Simulation summary

Q: What does r2SCAN + spin-orbit coupling give for FrNaS [P4/nmm]?
A: The spin-orbit-induced spin splitting in the valence band is 0.00 meV, the valence-band spin-splitting strength αv is 0.00 eV Å, the SOC-induced conduction-band spin splitting is 0.00 meV and the SOC-induced spin-splitting parameter α (conduction band) is 0.00 eV Å.

Q: What does r2SCAN + spin-orbit coupling give for BaCuInS3 [Cmcm]?
A: The spin-orbit-induced spin splitting in the valence band is 0.00 meV, the valence-band spin-splitting strength αv is 0.00 eV Å, the SOC-induced conduction-band spin splitting is 0.00 meV and the SOC-induced spin-splitting parameter α (conduction band) is 0.00 eV Å.

Task: estimate the r2SCAN + spin-orbit coupling result for Li4BeF6 [Cc].
Answer: spin-orbit-induced spin splitting in the valence band 0.00 meV and SOC-induced conduction-band spin splitting 0.00 meV

Q: What does r2SCAN + spin-orbit coupling give for C17H14CuN3S [P-1]?
A: The spin-orbit-induced spin splitting in the valence band is 0.00 meV, the valence-band spin-splitting strength αv is 0.00 eV Å, the SOC-induced conduction-band spin splitting is 0.00 meV and the SOC-induced spin-splitting parameter α (conduction band) is 0.00 eV Å.